compound  symmetry  system  theory  separation of the indium–phosphorus neighbours most extended by the load at 12.5% applied tensile strain [Å]  separation of the indium–phosphorus neighbours most extended by the load at 15% applied tensile strain [Å]  separation of the indium–phosphorus neighbours most extended by the load at 16% applied tensile strain [Å]  separation of the indium–phosphorus neighbours most extended by the load at 17.5% applied tensile strain [Å]  separation of the indium–phosphorus neighbours most extended by the load at 20% applied tensile strain [Å]
indium monophosphide  No. 186  B4 structure, tensile axis ∥ [0001], uniaxial stress state  r²SCAN  2.810  2.895  2.939  3.001  3.134